potassium lead tin arsenide (K$_2$PbSnAs$_2$) [P3m1, trigonal], (11-20) surface plane, t$_{film}$ = 4.2 Å by r²SCAN -> electron affinity 2.47 eV
GaAl$_3$N$_3$As [P3m1, trigonal], (11-20) surface plane, t$_{film}$ = 4.9 Å by v2-sregTM -> electron affinity 4.01 eV
GeTe [P4/m], (100) surface, 11.1 Å film by LDA -> electron affinity 4.40 eV [experiment: GeTe (R3m): electron affinity = 4.2 eV (2e+20 carriers per cm³, from Al-Al2O3-GeTe junction, tunnelling)]
ZrSn$_2$SSe$_5$ [Cm, monoclinic], sheet, 1L by rVV10 -> electron affinity 5.78 eV
magnesium mercury telluride (MgHgTe$_2$) [I-42d, tetragonal], (110) surface plane, t$_{film}$ = 6.8 Å by r²SCAN -> electron affinity 3.67 eV
Hf$_4$Se$_5$Te$_3$ [Pm, monoclinic], sheet, 2 layers thick by HSE06+D3(BJ) (remark: doubtful: this k-mesh is coarse for a metal) -> electron affinity 4.89 eV
Pb$_4$S$_3$Se [Pmmn, orthorhombic], (100) surface plane, t$_{film}$ = 10.5 Å by r²SCAN -> electron affinity 4.21 eV
hafnium zirconium sulfide (HfZr$_2$S$_6$), $\mathrm{Ta_{Hf}}$ defect in a sheet, 1 in every 4 substituted by HSE06 -> electron affinity 5.12 eV
MgCN$_2$ [R-3m, rhombohedral], (10-10) surface plane, t$_{film}$ = 5.6 Å by HISS (remark: doubtful: the cells may differ in a second way, such as a distortion that only some of them made, so their differences needn't come from the stated change) -> electron affinity 3.39 eV
barium magnesium sulfide (BaMgS$_2$) [Pnma, orthorhombic], (001) surface plane, t$_{film}$ = 20.7 Å by TASK -> electron affinity 2.38 eV
indium gallium sulfide (InGaS$_2$) [Cm, monoclinic], sheet, 2 layers thick by LDA (remark: doubtful) -> electron affinity 3.81 eV
potassium scandium sulfide (KScS$_2$) [R-3m, rhombohedral], (11-20) surface plane, t$_{film}$ = 9.5 Å by HISS -> electron affinity 2.13 eV